First-principles data

amorphous SiO2 with one OH group to six Si (modelled as Si36O75H6), reaction Si-O + NH3 → Si-NH2 + H-O of one molecule with one Si-O bond, at one 1.62 Å bond picked for a low product, with the attacked Si bonded to 4 O, and the leaving O to 2 Si at an angle of 152° to the bond, in the product by r2SCAN+rVV10 (remark: the glass is a bond-switching model) -> distance between the attacked Si and the leaving O 3.78 Å, Si···N separation of the attacked centre and the guest molecule's N 1.72 Å, distance between the attacking molecule's nitrogen and the transferring hydrogen 1.59 Å, distance between the leaving O and the transferred H 1.02 Å